{"formula": "Hf6CuAs2", "sg": "P-62m", "xc": "r2SCAN", "bandgap calculated with spin–orbit coupling (SOC) [eV]": 0.00}
{"formula": "Pb5Ti5O14", "sg": "P1", "xc": "HSE06", "bandgap calculated with spin–orbit coupling (SOC) [eV]": 1.42}
{"formula": "Y2ZnTe", "sg": "R-3m", "xc": "r2SCAN+rVV10", "bandgap calculated with spin–orbit coupling (SOC) [eV]": 0.00}
{"formula": "Fe2Sb3Se", "sg": "Pm", "xc": "r2SCAN", "bandgap calculated with spin–orbit coupling (SOC) [eV]": 0.00}
{"formula": "HgGeSe", "sg": "C2/m", "xc": "r2SCAN+rVV10", "bandgap calculated with spin–orbit coupling (SOC) [eV]": 0.00}
{"formula": "Ca4Pt2In5", "sg": "P2/m", "xc": "r2SCAN", "bandgap calculated with spin–orbit coupling (SOC) [eV]": 0.00}
{"formula": "PuAmO3", "sg": "Pnma", "xc": "r2SCAN+U", "bandgap calculated with spin–orbit coupling (SOC) [eV]": 0.00}
{"formula": "LaAuSn", "sg": "P63/mmc", "xc": "HSE06", "bandgap calculated with spin–orbit coupling (SOC) [eV]": 0.00}